DFT results

YRuGa4 (P2_1/m, #11)
functional: r²SCAN
ρ × λ (worst axis): 29.9 ×10⁻¹⁶ Ω m²

GeClF (P1, #1)
functional: r²SCAN+rVV10 shifted to the HSE06 gap
long-wavelength limit of the optical refractive index n∞: 1.89
clamped-ion dielectric permittivity ε(∞): 3.56
real refractive index (589 nm): 1.94
long-wavelength Δn: 0.243
double refraction for 589 nm light: 0.275
constringence: 25

mercuric oxide (HgO) (I4/mmm, #139)
functional: r²SCAN
interband imaginary permittivity ε″ at 3 eV: 5.1
interband imaginary permittivity ε″ at 5 eV: 8.0

CoRh4Pt (P4/mmm, #123)
functional: r²SCAN
orbital-resolved DOS at EF for Co 3d (eV⁻¹ per Co atom): 0.91
orbital-resolved DOS at EF for Rh 4d (eV⁻¹ per Rh atom): 1.52
orbital-resolved DOS at EF for Pt 5d (eV⁻¹ per Pt atom): 1.13